Calculated properties

tetragonal LiCuBr2 in P-4m2, #115 (under biaxial strain of +1.5% in the (001) plane) was studied in PBE+D3(BJ), where its static dielectric constant equals 6.1.

Within r2SCAN+D3(BJ), trigonal Rb4GaVF12 in P-3m1, #164 (remark: doubtful) is found to have a static dielectric constant of 5.6.

triclinic Si2GeN4 in P1, #1 (under uniaxial strain of +0.5% in the [010] direction) was studied in r²SCAN, where its static dielectric constant equals 8.1.

Within GGA-PBEsol, trigonal Sc2AlN3 in P-3m1, #164 is found to have a static dielectric constant of 37.3.

Within PBE+U, trigonal PbZnSSe in P3m1, #156 is found to have a static dielectric constant of 10.8.

wurtzite magnesium telluride ((0001) plane strained biaxially by +1%, remaining dimensions unchanged) was studied in GGA-PBE, where its static dielectric constant equals 8.2. In experiments on unstrained MgTe (β, wurtzite, P63mc), the static permittivity is 6.1.

Within GGA-PBEsol, SrTiN2 in P4/nmm (remark: doubtful) is found to have a static dielectric constant of 31.0.

rhombohedral PbSrF4 in R-3m, #166 was studied in GGA-PBEsol, where its static dielectric constant equals 16.0.

Within GGA-PBE, cubic Li8Se3O in Pm-3m, #221 is found to have a static dielectric constant of 27.4.

Within GGA-PBEsol, HfO2 in Pca21 (+2.4% biaxial strain in the (010) plane) is found to have a static dielectric constant of 24.5. Experiment gives HfO2 (orthorhombic ferroelectric, Pca21) a static permittivity of 30 (approximate value, polycrystalline film).

Within PBE+D2, hexagonal lithium bromide in P63/mmc, #194 is found to have a static dielectric constant of 6.4. In experiments on LiBr (Fm-3m), the static permittivity is 13.2 (table mostly at 300 K).

Within GGA-PBEsol, zircon-type thorium orthogermanate (uniaxially strained by -3% along [100], zero transverse strain) is found to have a static dielectric constant of 13.6.